Calculated properties

Q: What does r²SCAN, with independent particles give for Bi3Rh3O11 (P-3m1)?
A: The film's extinction coefficient k at 248 nm is 1.93 and the film's refractive index n at 248 nm is 2.66.

Task: estimate the r2SCAN result for IrMnO4 (Cmmm).
Answer: net magnetic moment 0.3 μB/atom

Task: estimate the r2SCAN result for Ni3CoSi8 (Pm-3m).
Answer: bulk modulus 177 GPa

Task: estimate the r2SCAN result for the (01-12) surface of Li2Ga3N3H2 (R3m).
Answer: surface energy 1.4 J/m2

Task: estimate the r2SCAN result for Sc3Ca4N5 (Immm).
Answer: density 3.03 g/cm³, energy above competing phases 126 meV/atom, cohesive energy 5.11 eV/atom and states at Fermi level 0.18 per eV per atom

Q: What does r2SCAN give for Ga4CuNi (P4/mmm)?
A: The ratio of the second-greatest to the greatest of the three principal plasma energies is 1, the share of sunlight that a flat surface absorbs is 25 %, the transmittance of daylight through a film 10 nm thick is 28 %, the plasmonic quality −ε1/ε2 at 633 nm is 0.51, the reflectance at 633 nm is 57 % and the contrast of the reflectance between polarisations at 633 nm is 2 points.

Task: estimate the r2SCAN result for Si12C13P(150) (I-4).
Answer: surface energy 3.3 J/m2

Task: estimate the r²SCAN+U result for indium vanadate (P2_1/m).
Answer: calculated least direct gap 2.71 eV

Task: estimate the r2SCAN result for HfYN2 (Fd-3m).
Answer: formation energy -2.0 eV/atom

Q: What does r²SCAN+rVV10 give for Zn3Ta (Pm-3m)?
A: The volume is 15 Å³/atom.

Q: What does r2SCAN give for beta-bismuth tantalate(2-10)?
A: The surface energy is 0.8 J/m2.

Task: estimate the phonons alone in r²SCAN, at 300 K result for Y2Cu3Al5 (P4mm).
Answer: mean free path of electrons at 300 K in r2SCAN 11.0 nm

Q: What does r2SCAN give for beryllium orthovanadate (P-4)?
A: The bulk modulus is 85 GPa.

Task: estimate the r2SCAN result for Al3LaSi4 (P-4m2).
Answer: net magnetic moment 0.0 μB/atom

Task: estimate the r2SCAN result for HgP2 (Pna2_1).
Answer: volume 23 Å³/atom

Q: What does r2SCAN give for AlZrSi (Cmcm)?
A: The density is 4.62 g/cm³, the energy above competing phases is 105 meV/atom and the states at Fermi level is 0.42 per eV per atom.

Q: What does r2SCAN give for Sn2Nb4TaTi (P-4m2)?
A: The calculated band gap is 0.0 eV.

Task: estimate the HSE06 result for InLi2PO2N2 (Pmn2_1).
Answer: calculated least direct gap 3.76 eV, density 4.14 g/cm³ and energy above competing phases 162 meV/atom

Task: estimate the DD-RSH-CAM with spin-orbit coupling result for As2Cl5 (P-1).
Answer: calculated excess of the least direct gap over the band gap by DD-RSH-CAM 0.02 eV

Task: estimate the r2SCAN result for SnCs2Br2F2 (Pnma).
Answer: formation energy -2.2 eV/atom

Q: What does a calculation of effective masses (r²SCAN on HSE06's structure, without spin-orbit coupling) give for SnTi3O8 (P-4m2)?
A: The density-of-states mass of the electrons is 1.72 mₑ, the density-of-states mass of the holes is 7.16 mₑ, the mean hole mass is 3.56 mₑ, the electrons' least distance to the next band, among the states near their edge is 0.30 eV, the electron mass in the lightest direction is 0.53 mₑ and the distance from the electrons' edge to the other spin's is 0.00 eV.

Q: What does Boltzmann equation in r²SCAN, with Zn's mass set to 200 give for ZnSb2 (P4_12_12) (temperature: 300, mass of: Zn, mass: 200.0)?
A: The mean lattice thermal conductivity at 300 K by the Boltzmann equation in r2SCAN, with one element's mass changed is 4.84 W/(m K), the lattice thermal conductivity in its best direction at 300 K by the Boltzmann equation in r2SCAN, with one element's mass changed is 4.97 W/(m K), the lattice thermal conductivity in its worst direction at 300 K by the Boltzmann equation in r2SCAN, with one element's mass changed is 4.58 W/(m K), the ratio of the best direction's lattice thermal conductivity to the worst's at 300 K by the Boltzmann equation in r2SCAN, with one element's mass changed is 1.09, the mean lattice thermal conductivity with one isotope of each element at 300 K by the Boltzmann equation in r2SCAN, with one element's mass changed is 4.96 W/(m K) and the mean width of the phonons, as a share of their frequency, at 300 K by the Boltzmann equation in r2SCAN, with one element's mass changed is 1.29 %.

Task: estimate the r2SCAN result for Be8Ni4Ge (I4/m).
Answer: density 5.38 g/cm³, energy above competing phases 68 meV/atom, cohesive energy 4.33 eV/atom and states at Fermi level 0.21 per eV per atom

Task: estimate the r2SCAN result for Ca2Tl2O5 (Cmcm).
Answer: density 7.49 g/cm³, energy above competing phases 18 meV/atom and cohesive energy 4.36 eV/atom